* SiN2 (Pa-3, #205), Pt on the Si site (PtSi), 12.5% Pt substitution: revM11 calculated largest gap near E_F 10.43 eV, calculated E_LUMO − E_HOMO 10.43 eV
* Cu2BiInSe4 (I-42m): HSE06 calculated largest gap near E_F 1.300 eV, calculated E_LUMO − E_HOMO 1.300 eV
* rock-salt MgSe, Si on the Mg site (SiMg), 1/27 substitution: TASK calculated largest gap near E_F 2.977 eV, calculated E_LUMO − E_HOMO 2.977 eV; vs lab value: undoped MgSe (zinc blende, F-43m): band gap = 4.05 eV (300 K)
* LaOH (F-43m, #216), P on the O site (PO), 1/8 substitution: LDA (remark: doubtful: the moment doesn't fit the electron count, so bands are partly filled on this k-mesh) calculated largest gap near E_F 2.027 eV, calculated E_LUMO − E_HOMO 0.000 eV
* ordered In0.5Ga0.125Al0.375P (Cm, #8): HSE06 calculated largest gap near E_F 2.047 eV, calculated E_LUMO − E_HOMO 2.047 eV
* ordered GaP0.2Sb0.8 (I-4, #82), Sn on the Ga site (SnGa) (next to 4 Sb), 1/20 substitution: r²SCAN+D3(BJ) calculated largest gap near E_F 0.667 eV, calculated E_LUMO − E_HOMO 0.000 eV
* Cs4AsI (R-3m, #166), neutral As vacancy (VAs), 24 atoms per supercell: HSE06 calculated largest gap near E_F 0.433 eV, calculated E_LUMO − E_HOMO 0.000 eV
* ordered Sn0.25Si0.25Ge0.5 (P-4m2, #115), Ga on the Si site (GaSi) (site 1 of 2), 1/8 substitution: HSE06 calculated largest gap near E_F 0.460 eV, calculated E_LUMO − E_HOMO 0.000 eV
* SrSnF6 (P312, #149): HSE06 calculated largest gap near E_F 8.048 eV, calculated E_LUMO − E_HOMO 8.048 eV
* Ca5Ge3O11 (P-1, #2): GW (G0W0 from r²SCAN) calculated largest gap near E_F 5.745 eV, calculated E_LUMO − E_HOMO 5.745 eV
* Mg5ZnO6 (P4/mmm, #123), neutral Zn-on-Mg antisite (ZnMg) (site 3 of 3), 48 atoms per supercell: HSE06 calculated largest gap near E_F 4.615 eV, calculated E_LUMO − E_HOMO 4.615 eV
* CdMn2Br6, Se substituting for Br in a sheet, 1 in 24: GAM calculated largest gap near E_F 1.850 eV, calculated E_LUMO − E_HOMO 0.067 eV